| Compound | Symmetry | Case | Method | Remark | Result |
|---|---|---|---|---|---|
| BaZn2Bi2 | P-3m1 | - | r2SCAN+SOC | - | electronic density of states near the Fermi level (within about 0.4 eV) 0.107 states/eV per atom |
| In2Ge2O7 | Fd-3m | Co substituting for In, 1 in 8 | r2SCAN+rVV10 | - | substitution energy E_sub 2.9 eV |
| AgNCO | P2_1/m | phosphorus replacing oxygen (P(O)), 1/8 substitution | rVV10 | doubtful: it relaxed to a cell whose proportions differ from the given one's by over 8% | total magnetization of the cell 1 μB; maximum spin magnetic moment on a single atom 0.112 μB |
| Ti6PtTe2 | P-62m | neutral titanium-site vacancy (V(Ti)) (11-fold site), 27 atoms per supercell, pure elements as reference | optB88-vdW | doubtful: it includes the strain energy of another functional's geometry | E_f 1.0 eV |
| BeInAlSe4 | I-4 | neutral Be vacancy, 56-atom cell | evGW0@PBEsol | - | computed maximum bandgap in the neighbourhood of the Fermi energy 1.769 eV; computed ε(lowest unoccupied) − ε(highest occupied) 1.769 eV |
| (110) Ba2CaWO6 surface | Fm-3m | d_slab = 11.8 Å | DFT-HSE06 | - | surface energy per unit area 1.0 J m⁻² |
| Cr2Pd4AgAu | I4/mmm | - | PET-OMat-S (machine-learned potential) | - | polycrystalline transverse sound velocity 2.379 km/s; Debye temperature from elastic constants 315.8 K |
| (010) BaSrGe2 surface | Pmc2_1 | d_slab = 6.3 Å | DFT-PBEsol | - | WF 2.2 eV |
| SrAg4In8 | C2/m | neutral hydrogen interstitial defect (H(i)), supercell of 26 atoms | DFT-HSE06 | - | electronic density of states near the Fermi level (within about 0.4 eV) 0.272 states/eV per atom |
| Mg2ZnCdS4 | Cm | - | DFT-PBEsol | - | static ε_r 8 |
| SrCoTeO5 | C2/c | - | DFT-HSE06 | - | computed electronic band gap 2.7 eV |
| As3Se2 | R-3m | neutral selenium-site vacancy (V(Se)), 35-site supercell, μ_As at the As-rich limit | PET-OMat-S (machine-learned potential) | doubtful: it includes the strain energy of another functional's geometry | E_f 0.0 eV |
| RuPt2Al4 | C2/m | - | DFT-PBEsol | - | volume 15 Å^3/atom |
| Hf5C4N | C2/m | (100) surface, 4.7 Å film | DFT-HSE06 | - | WF 4.3 eV |
| NbRu3Co2Al4 | P4mm | neutral ruthenium-site vacancy (V(Ru)) (next to 8 Al, 1 Co and 5 Ru), supercell of 40 atoms | DFT-PBEsol | - | electronic density of states near the Fermi level (within about 0.4 eV) 0.607 states/eV per atom |
| Y6ZnTe2 | P-62m | neutral Y vacancy (11-fold site), 27-atom cell, from the pure elements | DFT-PBEsol | - | E_f 1.6 eV |